Computed values

gas-phase ion-pair formation e⁻ + InH(NEt2) → InH⁻ + NEt2⁺ (rearranged) + e⁻; ωB97M-V//ωB97X-D3(BJ) (remark: not checked against measurements); thermodynamic threshold energy at 0 K 5.87 eV
diamond cubic Si in Fd-3m, defect pair of a Fe interstitial and a H interstitial, total spin moment of 3 μB in the +2 charge state and 2 μB in the +1 charge state, with a metastable structure in the +2 charge state; r2SCAN (remark: one charge would lose its carrier to a band; this method missed its lab check); double donor level (2+/+) above E_v -0.34 eV; double donor level (2+/+) below E_c 1.12 eV